Crystal & Symmetry & Case & Theory & Result & experiment \\
\hline
CaFe$_2$Pt & Cmcm, No. 63 & - & r²SCAN & crystal density 7.96 g/cm3; E$_{compound}$ − E$_{competing}$ phases 180 meV per atom; E$_{coh}$ per atom 4.58 eV atom⁻¹; density of states at the Fermi level 0.70 per eV per atom & - \\
SrZn4S5 & P213 & - & r2SCAN+rVV10 & average volume per atom 21 Å3/atom & - \\
NaHfO(AsO$_4$) & Pna2$_1$, No. 33 & - & HSE & calculated minimum direct band gap 5.48 eV; calculated SOC-corrected band gap 5.48 eV & - \\
Cs$_2$Zr$_7$Ta$_2$C$_6$Bi$_4$ & P$\bar{1}$, No. 2 & - & r²SCAN & crystal density 7.71 g/cm3; E$_{compound}$ − E$_{competing}$ phases 76 meV per atom; E$_{coh}$ per atom 6.07 eV atom⁻¹; density of states at the Fermi level 0.39 per eV per atom & - \\
NaLiBa$_2$B$_{12}$Se$_2$ & C2/m, No. 12 & - & r²SCAN & shear modulus 59 GPa; Young's modulus 142 GPa & - \\
Ni13OsZn6Ga4 & P1 & (04-1) surface, no spin & r²SCAN & E$_{surf}$ 1.7 J m⁻² & - \\
Mg4Al6O13 & I-43m & - & r²SCAN & bulk modulus B 115 GPa & - \\
Pd$_3$As & I$\bar{4}$, No. 82 & - & HSE & net magnetization 0.0 Bohr magnetons per atom & - \\
Cu2MgO4 & I41/amd & - & r2SCAN+U & bulk modulus B 84 GPa & - \\
R-diniobium pentoxide & - & - & r²SCAN & crystal density 4.50 g/cm3; E$_{compound}$ − E$_{competing}$ phases 8 meV per atom; E$_{coh}$ per atom 6.75 eV atom⁻¹ & Nb2O5 (phase not stated): density = 4.47 g/cm³ (theoretical (fully dense)), cohesive energy = 6.85 eV per atom (atomization enthalpy at 298 K, from measured heats, thermochemical cycle) \\
MgNiH3 & Pm-3m & - & r²SCAN & bulk modulus B 119 GPa & - \\
Ba$_8$Zr$_3$Sb$_4$O$_{24}$ & Pm$\bar{3}$m, No. 221 & - & HSE & calculated VBM–CBM gap 4.7 eV & - \\